Within harmonic transition-state theory on r2SCAN+rVV10//rev-vdW-DF2, the reaction CH3C(CH3)CH3* → CH3C(CH2)CH3* + H* on Ru(10-11) (remark: the same calculation in rev-vdW-DF2 missed its lab check on barriers) is found to have a log10 of the forward rate constant in s⁻¹ at 200 °C of 13.0, a log10 of the forward rate constant in s⁻¹ at 300 °C of 13.1, a log10 of the forward rate constant in s⁻¹ at 400 °C of 13.1 and a log10 of the reverse rate coefficient in s⁻¹ per surface site at 300 °C, for unit coverages of the reacting species of 3.6. Within harmonic transition-state theory on optB88-vdW//rev-vdW-DF2, the reaction Zn(C2H5)2* → Zn(C2H5)* + C2H5* on Mo(110) precovered with 14.3 Zn per nm² (1.12 nm² cell) (remark: the same calculation in rev-vdW-DF2 missed its lab check on clean surfaces' barriers; may be too fast, as any rise to the separated fragments isn't counted) is found to have a log10 of the forward rate constant in s⁻¹ at 200 °C of 10.8, a log10 of the forward rate constant in s⁻¹ at 300 °C of 11.0, a log10 of the forward rate constant in s⁻¹ at 400 °C of 11.1 and a log10 of the reactive sticking coefficient at 300 °C of -0.1.